Computed values

crystal & symmetry & case & theory & remark & result \\
\hline
TiHfNbN$_3$ & P3m1, no. 156 & - & r²SCAN & - & enthalpy of formation -1.71 eV atom⁻¹ \\
Pb$_2$HfSnO$_6$ & P4/mmm, no. 123 & under 5 GPa pressure & PBE0@PBE & - & theoretical minimum direct band gap 4.325 eV \\
La$_2$TaSbO$_8$ & Cm, no. 8 & ε$_{biax}$ = +2% in the (010) plane, all other strains zero & HSE06+D3(BJ) & - & theoretical VBM–CBM gap 4.66 eV \\
HfSn3O8 & P-4m2 & - & GGA-PBE & - & theoretical density 7.768 g/cc; mean nearest-neighbour (NN) spacing 2.048 Å; unit-cell parameter a 3.597 Å; unit cell dimension c 10.95 Å; Sn-site bond length averaged over the 4 nearest neighbours 2.052 Å \\
PbCrF5 & P21/c & - & PBE+U & - & atomic volume 16.7 Å³/atom \\
ordered In$_{0.5}$Al$_{0.5}$Sb & R3m, no. 160 & - & GGA-PBE & - & theoretical VBM–CBM gap 0.18 eV \\
ordered Ge$_{0.25}$Si$_{0.75}$O$_2$ & C2, no. 5 & uniaxially strained by -0.8% along [010] & GGA-PBEsol & - & orientationally averaged effective hole mass (harmonic average) 2.421 m₀; elastic strain energy 0.313 meV per atom; stress along the uniaxial loading direction (positive for tension) -0.354 GPa \\
WSn$_3$Se$_8$ & P-3m1, no. 164 & - & rVV10 & - & atomic volume 25.7 Å³/atom \\
Ni4In7Sb & R3m & +2.4% biaxial strain in the (0001) plane & GGA-PBE & - & unit-cell parameter a 4.506 Å; unit cell dimension c 42.58 Å; theoretical density 7.721 g/cc; mean nearest-neighbour (NN) spacing 2.668 Å; shortest Sb–neighbor distance in the first coordination shell 2.612 Å; distance from antimony to the furthest atom in its first coordination sphere 2.726 Å \\
ordered NbS$_{1.5}$Se$_{0.5}$ & - & two-dimensional (2D) nanosheet & GGA-PBEsol & doubtful & workfunction 5.88 eV \\
Co$_2$Pt$_2$PdNi & C2/m, no. 12 & under 1.5 GPa pressure & GGA-PBE & - & DOS within ~0.2 eV of E$_F$ 1.084 states/eV per atom; spin polarisation in the vicinity of the Fermi level -59.37 %; largest atomic spin magnetic moment 1.928 Bohr magnetons \\
RuCo & P-3m1 & - & MACE-MPA-0 (machine-learned potential) & - & atomic volume 12.6 Å³/atom \\
ordered Sn$_{0.125}$Ge$_{0.875}$ & Pmm2, no. 25 & - & GGA-PBE & - & DOS within ~0.2 eV of E$_F$ 0.041 states/eV per atom \\
Ga5AlN6 & P3m1 & +1.6% biaxial strain in the (0001) plane & GGA-PBEsol & - & elastic strain energy 7.372 meV per atom; average of the two in-plane principal stresses (tension taken as positive) 6.549 GPa \\
SrNiMnAs2 & I-4m2 & - & SevenNet-0 (machine-learned potential) & - & bulk modulus B$_0$ 53 GPa \\
Pt$_3$Zn$_3$In$_2$ & Pmm2, no. 25 & - & GGA-PBE & - & DOS within ~0.2 eV of E$_F$ 0.334 states/eV per atom \\